First-principles data

compound, space group, case, functional, result
Y2Ni2SiTe, R3m, "(11-20) surface plane, film thickness 4.3 Å", GGA-PBE, electron affinity 2.43 eV
PtNiAl3, -, "slab model of the (11-20) surface, ~8 Å thick, outermost Al replaced by Ge", GGA-PBE, D(E) averaged from about 0.2 eV below to about 0.2 eV above E_F 0.399 states/eV per atom
CdGePAs, R3m, "(11-20) surface, 6.1 Å film", r²SCAN, surface energy per unit area 0.39 J/m2
PtAs2 (platinum diarsenide), P-3m1, "neutral As-on-Pt antisite defect, 27-atom supercell", PBE+D3(BJ), average outward relaxation of the first-neighbor shell around the defect 0.069 angstrom; max. displacement of host atoms 0.119 angstrom